Computed values

## calcium oxide (P6_3/mmc, #194)
HSE results
theoretical min. direct gap: 5.47 eV
bandgap calculated with spin–orbit coupling (SOC): 5.09 eV
observed: CaO (Fm-3m): band gap = 7.03 eV; CaO (phase not stated): smallest direct gap = 6.88 eV (2 K, at X)